Simulation summary

free-standing 2H-WSe2 monolayer with Pd at the W site
functional: DFT-HSE06
remark: a hybrid suits the metal reservoir poorly; not checked against measurements
formation energy in the neutral charge state with chemical potentials from fcc Pd and bcc W: 3.74 eV

free-standing 2H-MoS2 monolayer with Y at the Mo site
functional: rev-vdW-DF2
remark: a lower bound, as the guest's own compounds aren't counted; not checked against measurements
formation energy E_f of the neutral defect in the Mo-rich limit, relative to hcp Y: 1.13 eV
formation energy E_f of the neutral defect in the S-rich limit, relative to hcp Y: -1.55 eV